DFT results

CoGe2F6 (space group C2/c, #15) | r2SCAN+U | hole mass (at 4° from a) 5.3 m_e | hole mass (at 4° from the normal to the ab plane) 8.8 m_e | hole mass (along b) 12 m_e
BaAgPb2F8 (barium silver lead fluoride) (space group P-1, #2) | DFT-r2SCAN | hole mass (at 6° from the normal to the bc plane) 5.0 m_e | hole mass (at 6° from [011]) 17 m_e